clean Mo(110) surface, band of the bend of CH bonded to two C and two Mo (mixed with the bend of CH bonded to two C and Mo; the 4th highest in wavenumber of 5 such; 2 modes per cell) at the reacting site after the step C5H5* → C5H4* + H* (earlier: Cp is adsorbed alone), cell area 1.1 nm² by r2SCAN+rVV10 (remark: the product may have lower forms) → relative weight of the specified vibration in the band 54 %
reaction Rh(C2H4)2(acac)* → Rh(C2H4)2* + acac* on Rh(211) precovered with 7.3 CO per nm², 1.78 nm² cell, acac: acetylacetonate by harmonic transition-state theory on r2SCAN+rVV10//rev-vdW-DF2 (remark: the same calculation in rev-vdW-DF2 missed its lab check on clean surfaces' barriers; the barrier may be far too high, as the path may not begin at the reactant's lowest pose; a lower path may have been missed; the slab's lower magnetic state isn't used; may be too fast, as any rise to the separated fragments isn't counted) → lg(k_fwd/s⁻¹) at 200 °C 7.0, lg(k_fwd/s⁻¹) at 300 °C 8.1, lg(k_fwd/s⁻¹) at 400 °C 8.9, log10(reaction probability per collision from the gas) at 300 °C, site blocking by the layer ignored 0.0
amorphous In-Ga-Zn-O (In:Ga:Zn = 10:1:1), O atom (neighbours Ga at 1.98 Å (which has 4 O), In at 2.10 Å (5 O), Zn at 2.11 Å (4 O); 2.47 Å from the defect) at an O vacancy holding one H (charge +1; as H on metal; the missing O was bonded to 1 In, 1 Ga and 1 Zn; nearest metals Ga at 1.8 Å, Zn at 2.0 Å, In at 2.2 Å, In at 3.3 Å and In at 3.7 Å) by LAK on r2SCAN geometries (remark: such values missed their lab check; a learned potential made the glass; the structure isn't a minimum in HSE06) → C_Q(¹⁷O) -3.83 MHz, quadrupole asymmetry parameter η 0.68
SiN:H (Si-rich, amorphous, H content 13 at.%, model Si52N56H16), one triplet O2 molecule, most stable location in one simulation box, center-to-nearest-atom distance in undisturbed glass: 2.04 Å, shortest contact: O···H 2.13 Å by r2SCAN+rVV10 (remark: not checked against measurements; the glass is a bond-switching model; the search can miss sites where the gas takes an electron or reacts) → energy of solution from the gas phase (negative if energetically favourable) 0.05 eV, zero-point energy correction to the solution energy 0.04 eV
the aqueous cleavage of the Zr-O bond of Zr(OH)3-OSi(OH)3 (a cluster model of a silicate of Zr) by HF with H3O⁺, 3 further explicit waters, etchant at 1 mol/L, its parts already together, a path on which the metal first binds the new group by ωB97M-V/SMD//B3LYP-D4 (remark: this method missed its lab check; includes the metal's uptake of water; the metal may hold too few waters; forms with a further bridge, which can be much lower, were left out) → second-step (3 H transfers) transition-state electronic energy relative to the reactants at infinite separation -158.8 kJ mol⁻¹, third-step (Zr–O bond scission) transition-state electronic energy relative to the reactants at infinite separation -166.3 kJ mol⁻¹
exit-channel complex of the gas-phase HfF4 + SiHCl3 → Hf(SiCl3)F3 + HF silylation, singlet state by ωB97X-D3(BJ) → d(H–F) for the bond formed by the reaction 0.98 Å, Mayer bond order of the H–F bond formed in the reaction 0.78
a-Ga-Zn-O (cation ratio Ga:Zn = 5:1), O atom (neighbours Ga at 1.84 Å (which has 4 O), Ga at 1.89 Å (4 O), Ga at 1.92 Å (4 O); 2.33 Å from the defect) at an O vacancy (charge +2; the missing O was bonded to 3 Ga; nearest metals Ga at 1.9 Å, Ga at 2.2 Å, Ga at 2.3 Å, Ga at 3.0 Å and Ga at 3.5 Å) by HSE06 ΔSCF on r2SCAN geometries (remark: not checked against measurements; a learned potential made the glass; without the cell's charged background, about 0.2 eV higher per unit of positive charge) → oxygen 1s core-level binding energy minus its mean value in the film without defects 0.89 eV
diplatinum silicide (I4/mmm, no. 139), freestanding 0.81-nm-thick (112)-oriented thin film, number of atomic layers: 4, T: 300 K, transport axis: [11-1] by PBEsol on rescaled r2SCAN geometries (remark: not checked against measurements) → Sharvin conductance per unit width with EF shifted by -0.2 eV 8.37 G₀/nm, Sharvin conductance per unit width with EF shifted by -0.1 eV 8.91 G₀/nm, Sharvin conductance per unit width with EF shifted by +0.1 eV 8.84 G₀/nm, Sharvin conductance per unit width with EF shifted by +0.2 eV 9.09 G₀/nm
non-crystalline Co2Si, melt-quenched, spin-polarised run started ferromagnetic by DFT-PBEsol (remark: a learned potential made the glass) → mean local moment magnitude 0.38 μB, maximum absolute atomic magnetic moment 1.46 μB
2H-aluminium nitride, Cr substitutional on Al, charge -2, spin 5/2, about C3v symmetry, nucleus: Al with 4 N at 1.87 to 1.90 Å, 5.3 Å from the atom with the most spin, mean of 6 alike by r2SCAN on HSE06 geometries → aluminum-27 nuclear quadrupole coupling eQV_zz/h 2.15 MHz, local spin population from Voronoi analysis 0.003 electrons
low quartz (silicon(IV) oxide), defect pair of a C substitutional on O and a missing O atom, overall spin moment 1 μB when the defect charge is +1, 2 μB when it is 0 by HSE06 + one-dimensional multiphonon theory (remark: the spin is unsure; a lower electronic state was found; the carrier changes its orbital on the way; from an extrapolated curve; such values missed their lab check badly, and real capture can be far faster) → direct multiphonon hole capture cross-section at 300 K, charge state 0 6.1e-20 cm², direct multiphonon hole capture cross-section at 150 K, charge state 0 3.2e-20 cm², direct multiphonon hole capture cross-section at 450 K, charge state 0 1.6e-19 cm², hole capture coefficient Cp at 300 K by direct multiphonon capture, initial charge state 0 3.5e-13 cm³/s, activation energy of the hole capture cross section near 300 K for charge state 0 0.05 eV
single rhodium atom on the (0001) face of zirconium by transition-state theory on r2SCAN+rVV10 with PBEsol's prefactor (remark: this method missed its lab check on barriers; the adatom is metastable, as it's lower once it enters or rearranges the surface; the slab's magnetism may be an artefact) → per-path rate constant for hopping in the lowest-barrier direction at 25 °C 590000 s⁻¹, per-path rate constant for hopping in the lowest-barrier direction at 100 °C 1.3e+07 s⁻¹, per-path rate constant for hopping in the lowest-barrier direction at 250 °C 4.5e+08 s⁻¹, per-path rate constant for hopping in the lowest-barrier direction at 400 °C 3.2e+09 s⁻¹
a-In-Ga-O (cation ratio In:Ga = 2:1), In atom (bonded to 6 O; 2.91 Å from the defect) at interstitial H (charge +1; as a hydroxyl; nearest metals Ga at 2.4 Å, In at 2.6 Å, Ga at 2.9 Å, In at 2.9 Å and In at 3.1 Å) by DFT-r2SCAN (remark: such values missed their lab check, which had only other elements; a learned potential made the glass) → QCC C_Q for In-115 245 MHz, quadrupole asymmetry parameter η 0.42
amorphous In-Ga-Zn-O (In:Ga:Zn = 3:1:1), Zn atom (bonded to 6 O; to 5 O without the defect; 3.15 Å from the defect) at an O vacancy with one H 3.6 Å away (charge -1; as H on metal; the missing O was bonded to 2 In and 1 Zn; the metals nearest to the vacant site are In at 1.6 Å, In at 2.1 Å, In at 2.2 Å, Zn at 2.6 Å and Zn at 3.1 Å) by DFT-r2SCAN (remark: not checked against measurements; a learned potential made the glass; it may ionize in a larger cell; metals trap two of the electrons, and in HSE06 such forms are almost never as stable as charge +1; without the cell's charged background, about 0.2 eV higher per unit of positive charge; with the core hole its sign may differ) → Zn 1s BE shift (initial state only) vs. mean Zn BE of the defect-free film -0.23 eV, initial-state zinc 1s core-electron binding energy minus that of the same atom without the defect -0.02 eV
HfSiO4 (I41/amd), La on Hf's site next to Si on Hf's site, charge -2, spin 1/2, about C1 symmetry, nucleus: O with 2 Si at 1.64 to 1.77 Å and 1 La at 2.41 Å, 1.77 Å from the atom with the most spin by r2SCAN on HSE06 geometries → e²qQ/h for ¹⁷O -4.90 MHz, local spin population from Voronoi analysis 0.053 electrons
ZrO2:(Ba,W) in the polar Pca2₁ phase, on 6.25% and 6.25% of cation sites respectively, zero external stress, single Zr28Ba2W2O64 SQS cell, lowest-lying free (unconstrained) switching path found, 32-f.u. cell by DFT (LDA) (remark: not checked against measurements; its saddle is one of uniform reversal) → barrier height for polarization switching 6.3 meV per formula unit
the reaction Pt(CH3)3(Cp)* + O* → Pt(CH2)(CH3)2(Cp)* + OH* on Pt(111) by harmonic transition-state theory on optB88-vdW//rev-vdW-DF2 (remark: the same calculation in rev-vdW-DF2 missed its lab check on barriers) → log10 of the forward rate constant in site⁻¹ s⁻¹ at 200 °C and unit coverages 0.3, log10 of the forward rate constant in site⁻¹ s⁻¹ at 300 °C and unit coverages 2.4, log10 of the forward rate constant in site⁻¹ s⁻¹ at 400 °C and unit coverages 3.9
Ti replacing Sc at the coincidence-site interface joining the (111) face of Al3Sc to a graphene bilayer, one solute in every 0.87 nm², 3:16 surface cells coincident, 30° twist, graphene lattice strained by 1.8% and 1.8% by r2SCAN+rVV10 (remark: the same calculation in r2SCAN missed its lab check; an idealized interface, with no sites tried inside the graphene) → Rice-Wang ΔW_sep per solute, solute retained on the cleaved Al3Sc surface (< 0 embrittling) 0.01 eV, areal change in work of separation caused by the solute (negative if embrittling), solute on the Al3Sc fracture surface 0.00 J m-2
elementary step Si3H8* → SiH3SiHSiH3* + H* on Mo3Si(110) (Si termination) with PF3 pre-adsorbed at 3.7 per nm², surface cell area 1.35 nm² by rev-vdW-DF2 (remark: the barrier may be too high, as the path starts above the reactants' lowest state; the layer rearranges into a higher form than its reference, and a lower one may exist) → stretched Si-H bond length in the TS geometry (bond breaking) 2.13 Å, transition-state imaginary-mode wavenumber with immobile slab atoms, sign dropped 437 cm^-1, net atomic Bader charges summed over the adsorbate in the transition state -0.34 e, change in forward activation energy on including zero-point energy -0.07 eV
Ca-substituted polar orthorhombic Hf0.75Zr0.25O2 with Ca on 6.25% of cation sites and 3.12% of the O sites vacant to compensate it, mechanically free, single Hf23Zr7Ca2O62 SQS, monodomain, long axis as 1, polarization as 3, sign of P taken from the fluorite reference by DFT-r2SCAN (remark: not checked against measurements) → e33 -1.05 C m⁻², e31 -1.25 C m⁻², e32 -1.45 C m⁻², e15 -0.21 C m⁻², e24 0.55 C m⁻²
polar orthorhombic Hf0.5Zr0.5O2 (Pca2₁) with N on 3.12% of anion sites, charge-compensated by vacancies on 1.56% of O sites, (111)-oriented film at +2% biaxial strain, single Hf16Zr16O61N2 special quasirandom structure, lowest unconstrained polarization-switching path found for 32 formula units by DFT-r2SCAN (remark: not checked against measurements) → barrier height for polarization switching 29.5 meV per formula unit
Sb substituting for Si at the coincidence interface of Si-terminated NiSi2(111) with N-terminated TiN(111), one solute atom per 0.88 nm², matched at 7:12 surface cells, rotated by 10.9°, TiN strained by -2.8% and -2.8% by RPBE (remark: not checked against measurements; an idealized interface, with no sites tried inside the TiN) → min E_seg vs. substitutional solute in bulk NiSi2 (E_seg < 0: segregation favored) -1.16 eV
Ti substituting for Ru at the coincidence interface of RuAl(110) with Ta-terminated WC-type TaN(0001), one solute atom per 1.51 nm², matched at 6:10 surface cells, rotated by 24.7°, TaN strained by 1.6% and -0.5% by DFT-PBEsol (remark: the same calculation in r2SCAN missed its lab check; an idealized interface, with no sites tried inside the TaN; the conductor would break within itself first) → Rice-Wang ΔW_sep per solute, solute retained on the cleaved RuAl surface (< 0 embrittling) -0.97 eV
wet-chemical oxidation of the Si-Si bond in the silicon model cluster SiH3-SiH3 by aqueous HO2⁻, multi-step oxidation in 1 M etchant, no added explicit water molecules by DLPNO-CCSD(T)/CBS//B3LYP-D4 plus ωB97M-V/SMD solvation (remark: this method missed its lab check; the change with temperature is unreliable; with so few waters the barrier may be far off) → log10 of the Eyring rate constant per bond (s⁻¹) at 80 °C and 1 M etchant 7.3
solid SnF4 (I4/mmm), etch reaction SnF4(s) + 2 CH3CN(g) → SnF4(CH3CN)2(g) by HSE06-D3(BJ)//r2SCAN+rVV10 (remark: only r2SCAN+rVV10 has a lab check's verdict) → overall reaction energy per removed atom 0.49 eV
wurtzite beryllium monoxide (P6_3mc, no. 186), defect pair of a B substitutional on Be and H in an interstitial position, charge -2, atom: O with 3 Be at 1.57 to 1.67 Å and 1 B at 1.59 Å, 1.6 Å from the defect by DFT-r2SCAN → net Bader charge on O in the ground state -1.69 e, defect-induced change in the Bader charge on oxygen 0.03 e
initially clean buckled-dimer Si(100)-p(2×2) with 10.2 Cl atoms added per nm², one impact of a neutral 50 eV Ar atom, along the surface normal, aimed 0.1 Å off the outermost atom (Cl), line of flight 0.10 Å from Cl located 1.0 Å above the top and 1.68 Å from Si at the top, substrate at 0 K, depths positive below the host's highest atom, negative above by r2SCAN molecular dynamics (remark: one trajectory, not a mean) → depth of the projectile at t = 0.8 fs -4.70 Å, depth of the projectile at t = 5 fs -4.05 Å, depth of the projectile at t = 9.2 fs -3.40 Å, depth of the projectile at t = 13.6 fs -2.76 Å, depth of the projectile at t = 18.9 fs -2.14 Å, depth of the projectile at t = 20.3 fs -2.05 Å
bare anatase-phase TiO2 (101) substrate, I atom (bonded to Hf) of intact adsorbed HfI4, surface coverage 0.86 nm⁻² by HSE06 ΔSCF on r2SCAN+rVV10 geometries (remark: not checked against measurements) → I 3d5/2 core-level shift (CLS) from the line of I bound to Hf in gas-phase HfI4 -2.64 eV
amorphous In-Ga-Zn-O (In:Ga:Zn = 2:1:1), O atom (neighbours Ga at 1.84 Å (which has 5 O), In at 2.11 Å (6 O), In at 2.30 Å (6 O), In at 2.39 Å (5 O); 2.74 Å from the defect) at interstitial H (charge -1; as H on metal; nearest metals In at 1.8 Å, Ga at 1.9 Å, Ga at 2.7 Å, Ga at 3.2 Å and In at 3.2 Å) by HSE06 on r2SCAN geometries (remark: such values missed their lab check; a learned potential made the glass; the structure isn't a minimum in HSE06; usually not the lowest form at this charge; includes a lasting rearrangement of the glass) → C_Q(¹⁷O) -4.29 MHz, quadrupole asymmetry parameter η 0.41
wurtzite gallium mononitride, defect pair of a Mg substitutional on Ga and a Mn substitutional on Ga, charge -1, spin 2, about Cs symmetry, nucleus: Mn with 4 N at 1.89 to 2.02 Å, part of the defect and with the most spin by PBEsol on HSE06 geometries (remark: not checked against measurements) → ⁵⁵Mn quadrupole coupling constant CQ 35.4 MHz
a free-standing (001) film of 6 cation layers cut from polar orthorhombic (Pca21) Hf0.5Zr0.5O2, polar axis c, Hf and Zr in alternate planes, 1×2 cell, with 2 × (OH⁻ added on the positive face and H⁺ added on the negative face), doped with 2 Nd for Hf and 1 O vacancy per 53 Å² cell, dopants in the outermost cation layer at the polarization's positive face by PBEsol on r2SCAN+rVV10 geometries (remark: not checked against measurements; includes a lasting rearrangement of the host) → solution energy of neodymium for host + hexagonal Nd2O3 → Nd-doped host + monoclinic HfO2 -0.581 eV per Nd
Nd-substituted GaN in the layered hexagonal phase, kept flat, with Nd at 25% cation-site occupancy, zero external stress, random alloy modelled by one Ga36Nd12N48 SQS by r2SCAN+rVV10 (remark: not checked against measurements) → a-axis lattice constant 3.495 Å, c lattice parameter 5.019 Å